Calculated properties

LiEuO2 in Pnma
functional: DFT-r2SCAN
largest atom-resolved magnetic moment: 5.94 μB
saturation magnetisation μ_0M_s: 1.33 T
energetic preference for ferromagnetism over the lowest-lying alternative ordering: 6 meV per magnetic atom

CuMn(PO4)2 in P-1, #2
functional: DFT-r2SCAN
enthalpy of formation: -1.99 eV per atom